DFT results

Crystal & Case & Method & Surface formation energy [J m-2] \\
\hline
hexagonal La$_2$O$_3$ (0001) surface & 18.1 Å slab & DFT-r2SCAN & 0.80 \\